DFT results

| Crystal | Space group | Case | Theory | Remark | Result | measured |
|---|---|---|---|---|---|---|
| orthorhombic In₂AlN₃ | Cmc2₁, no. 36 | neutral Al vacancy, simulation box of 24 atoms | PBE0 | - | calculated maximum gap around the Fermi energy 1.778 eV; calculated energy separation between the highest filled and lowest empty states 1.778 eV; total spin magnetic moment of the cell 3 μB; max. atomic spin moment m_s 0.558 μB | - |
| TaMo₄ | - | (0001) surface slab, approximately 14 Å thick, {111} in cubic notation, with rhenium replacing the outermost molybdenum | DFT-PBEsol | doubtful | density of states within about 0.2 eV of the Fermi energy 0.706 states/eV per atom | - |
| cubic ordered In₀.₇₅Ga₀.₂₅N | P4̄3m, no. 215 | - | PBE+D3 | - | calculated E_g 0.00 eV | - |
| trigonal niobium disulfide (NbS₂) | P3̄m1, no. 164 | isolated sheet, thickness 1 layer | PBE+D3(BJ) | - | density of states within about 0.2 eV of the Fermi energy 0.594 states/eV per atom | - |
| trigonal ordered MoS₁.₂₅Se₀.₇₅ | P3m1, no. 156 | As at the S position (site 3 of 5), 5% As-doped | r2SCAN+D3(BJ) | - | calculated energy separation between the highest filled and lowest empty states 0.000 eV | - |
| Sc3GaN4 | I4/mmm | - | DFT (LDA) | doubtful: it includes the strain energy of another functional's geometry | heat of formation -1.82 eV atom⁻¹ | - |
| rhombohedral AuAg | R3̄m, no. 166 | Zn at the Au position, 25% Zn-doped | DFT-PBE | - | cell length a 2.905 Å; lattice constant c 14.40 Å; avg. dopant–NN distance (12 neighbors) 2.917 Å; change in cell volume per atom -2.251 % | - |
| trigonal ZrWC | P3m1, no. 156 | - | DFT-PBEsol | - | cell volume per atom 14.1 Å³ per atom | - |
| tetragonal ordered Zr₀.₅Hf₀.₅O₂ | I4̄m2, no. 119 | (100) surface, 4.0 Å thick film | DFT-PBEsol | - | electron affinity χ 2.95 eV | - |
| IrO2 | P42/mnm | - | DFT (r2SCAN) | - | heat of formation -0.95 eV atom⁻¹ | formation enthalpy -58 kcal/mol (298 K) |
| 2H-tin disulfide | P3̄m1, no. 164 | isolated sheet, 2 layers thick | DFT (r2SCAN) | - | electron affinity χ 5.16 eV | SnS2 (P-3m1): electron affinity 4.24 eV |
| Mg2SSe | C2/m | Br substituting for S, under -2.4% of biaxial strain in the (11-20) plane ({110} on the underlying cubic axes), 1 in 9 | DFT (r2SCAN) | doubtful: it includes the strain energy of another functional's geometry | energy of substitution 2.24 eV | - |